r2SCAN+U gives Na2Cu5Si4O14 (P-1, triclinic) a strength of the strongest infrared line of 2296 km/mol per formula unit, a strength per volume of all the infrared lines of 52.20 km/mol per Å³, a share of the strongest infrared line in the strength of all of 15 % and a highest vibration at Γ, without the longitudinal shift of 1030 cm⁻¹.

r2SCAN+rVV10 gives double perovskite Sr2LuBiO6 a strength of the strongest infrared line of 1036 km/mol per formula unit, a strength per volume of all the infrared lines of 52.83 km/mol per Å³, a share of the strongest infrared line in the strength of all of 14 % and a highest vibration at Γ, without the longitudinal shift of 676 cm⁻¹.

r2SCAN+rVV10 gives BaCaSn (Pnma, orthorhombic) a strength of the strongest infrared line of 143 km/mol per formula unit, a strength per volume of all the infrared lines of 6.79 km/mol per Å³, a share of the strongest infrared line in the strength of all of 19 % and a highest vibration at Γ, without the longitudinal shift of 176 cm⁻¹.

r2SCAN+U predicts that Ba2CoGe2O7 (P-421m) has a strength of the strongest infrared line of 1559 km/mol per formula unit, a strength per volume of all the infrared lines of 32.43 km/mol per Å³, a share of the strongest infrared line in the strength of all of 24 % and a highest vibration at Γ, without the longitudinal shift of 838 cm⁻¹.

DFT-r2SCAN gives lead polonide (PbPo) (Fm-3m, cubic) a strength of the strongest infrared line of 1247 km/mol per formula unit, a strength per volume of all the infrared lines of 16.84 km/mol per Å³ and a share of the strongest infrared line in the strength of all of 100 %.

r2SCAN+U gives Ni-diopside (CaNiSi2O6) a strength of the strongest infrared line of 1068 km/mol per formula unit, a strength per volume of all the infrared lines of 64.12 km/mol per Å³, a share of the strongest infrared line in the strength of all of 15 % and a highest vibration at Γ, without the longitudinal shift of 1047 cm⁻¹.